{"formula": "Sb substituting for Si at the coincidence interface of C54 TiSi₂(001) with two sheets of graphene", "case": "one solute atom per 0.59 nm², matched at 1:4 surface cells, rotated by 0.1°, graphene strained by -2.8% and -3.4%, with a the shortest axis and c the longest", "xc": "r2SCAN+rVV10", "remark": "not checked against measurements; an idealized interface, with no sites tried inside the graphene; the fracture surfaces are metastable", "energy to move a solute from a substitutional site in bulk TiSi₂ to the TiSi₂ fracture surface (negative if bound) [eV]": -1.59}